DFT results

According to r²SCAN, an interstitial O2 molecule in amorphous In-Zn oxide (In:Zn = 2:1) (at a site beside a void where it rests at charge 0 as a triplet O2 molecule, with O bonded to Zn at 2.18 Å, In at 2.62 Å, and O bonded to In at 2.59 Å) (remark: a learned potential made the glass; not checked against measurements, and a related check on crystals missed; one site in one model; in a larger cell the conduction band may take its electrons) has a (0/2-) thermodynamic transition level below the conduction band edge of 0.15 eV. At the scalar-relativistic LDA level, an isolated pair of neutral Ru and Au atoms (lowest electronic state found, relative to the separate atoms) (remark: not checked against measurements) shows a pair interaction energy at an interatomic distance of 0.4 Å of 7836.3 eV, a pair interaction energy at an interatomic distance of 0.45 Å of 5444.0 eV, a pair interaction energy at an interatomic distance of 0.5 Å of 3876.9 eV, a pair interaction energy at an interatomic distance of 0.6 Å of 2119.0 eV, a pair interaction energy at an interatomic distance of 0.7 Å of 1221.2 eV and a pair interaction energy at an interatomic distance of 0.8 Å of 713.3 eV. According to harmonic transition-state theory on r²SCAN+rVV10//rev-vdW-DF2, the elementary step C2H4* + O* → CH2CH* + OH* on Mo(110) (remark: the same calculation in rev-vdW-DF2 missed its lab check on barriers) has a log10 of the forward rate coefficient in s⁻¹ per surface site at 200 °C, for unit coverages of the reactants of -1.8, a log10 of the forward rate coefficient in s⁻¹ per surface site at 300 °C, for unit coverages of the reactants of 0.8, a log10 of the forward rate coefficient in s⁻¹ per surface site at 400 °C, for unit coverages of the reactants of 2.7 and a log10 of the reverse rate constant in s⁻¹ at 300 °C, per site at unit coverages of 6.1. At the r²SCAN on r²SCAN+rVV10 geometries level, a C atom (bonded to H and 2 C, and to Ga of the surface) of intact adsorbed InCp on amorphous InGaZnO4 surface at a coverage of 6.9 OH per nm² (adsorption density 0.86 nm⁻²) (remark: one small patch, and a learned potential made the glass; the surface is metastable, as it has a lower form; partly dissociated, with a bond stretched by over 18%) shows a ground-state q_Bader(C) of -0.31 e, a Bader charge on core-ionised C, counting the hole's positive charge of -1.32 e and a Bader electron gain ΔN of the adsorbate in response to core ionization (overestimates the transferred charge) of 0.24. At the rev-vdW-DF2 level, the band of the bend of NH bonded to two Si (the lower in wavenumber of 2 such; one mode per cell) at the reacting site before the step N-H* + Hf(NMe2)4 → N-Hf(NMe2)3* + HNMe2 on β-Si3N4(0001) with 6.0 NH2 and 6.0 NH per nm² (1.5 nm² cell) (remark: such values missed their lab check in r2SCAN+rVV10) shows a band position (harmonic approximation) of 784 cm^-1. According to ωB97M-V//r²SCAN+rVV10, the reaction Si* + F* + HCl(g) → SiCl* + HF(g) at a top Si atom (originally bonded to 3 O and 1 F) on crystalline SiO2 in the α-cristobalite form, (101) face, with 4.9 F atoms/nm² (lateral cell area of 1.63 nm²) (remark: not checked against measurements) has a reaction energy of ligand uptake of 0.50 eV. At the r²SCAN+rVV10 level, TiI4 adsorbed on hydroxylated monoclinic HfO2(-111), with 2.3 terminal OH and 2.3 bridging OH per nm² (coverage 0.76 per nm², intact) (remark: a bond of the surface opens) shows a total Bader charge summed over the adsorbate atoms, net of nuclear charge of -0.21 e and a vacuum level shift ΔE_vac due to adsorption of 0.41 eV. According to rev-vdW-DF2, an ordered monolayer of the thiol C10H5F17S (R-SH → RS* + ½ H2, R = 1H,1H,2H,2H-perfluorodecyl) on (0001) face of bare ruthenium (areal density 3.17 nm⁻², 2-molecule supercell) has a gauche defect count of the molecular tails of 1 per cell, a number of adsorbate–surface bonds averaged over the molecules of 3 per molecule and a mean molecule–substrate sulfur–ruthenium bond distance of 2.36 Å. At the LDA level, wz-GaN:Ca,Si with 16.7% Ca and 16.7% Si as percentages of all cation sites ((0001) film, +2% epitaxial strain, one Ga32Ca8Si8N48 SQS supercell, single-domain state) (remark: not checked against measurements) shows an elastic stiffness constant C11 of 251 GPa, an elastic stiffness constant C12 of 101 GPa, an elastic stiffness constant C13 of 98 GPa, an elastic stiffness constant C33 of 265 GPa and an elastic stiffness constant C44 of 81 GPa. At the HSE06 level, Sc_{i} in silicon (charge 0, spin 3/2, about Td symmetry, nucleus: Si with 4 Si at 2.32 to 2.45 Å and 1 Sc at 2.51 Å, 2.51 Å from the atom with the most spin, mean of 4 alike) (remark: the ground state is unsure; sensitive to the k-mesh; the isotropic part lacks core polarization) shows an isotropic hyperfine interaction with the ²⁹Si nucleus of -19.5 MHz and a ²⁹Si anisotropic hyperfine parameter b (with A∥ = a + 2b) of -1.29 MHz. According to PBEsol on r²SCAN+rVV10 geometries, a free-standing (100) film of 6 cation layers cut from polar orthorhombic (Pca21) Hf0.5Zr0.5O2 (polar axis c, Hf and Zr in alternate planes, 1×2 cell, bare, doped with 2 N for O and 1 O vacancy per 51 Å² cell, dopants in the outermost cation layer at the face with the lower vacuum level before doping) (remark: not checked against measurements; the doped film is only metastable) has a N solution energy E_sol (NH3 as source, H2O as by-product) of 2.565 eV per N and a change in the vacuum-level step ΔE_vac due to doping (high-E_vac minus low-E_vac surface, labeled before doping) of -0.10 eV. According to r²SCAN + T-matrix and Boltzmann transport, Sc_{C} in zinc blende silicon carbide (q = +3, off-site relaxation to a geometry resembling Sc_i + neighboring vacancy, w/o free-carrier scattering) (remark: this method missed its lab check on dopants that give free carriers; the defect's scattering is probably a little low; rough, as an atom is too loosely held to be harmonic) has a defect concentration giving Δκ_L/κ_L,0 = −10% at 300 K of 1.6e+18 cm^-3 and a defect concentration giving Δκ_L/κ_L,0 = −50% at 300 K of 2.3e+19 cm^-3.